First-principles data

| compound | symmetry | theory | remark | highest optical phonon frequency at Γ [cm-1] |
|---|---|---|---|---|
| TlV2 | I4/mmm | DFT-PBEsol | without LO-TO splitting | 299 |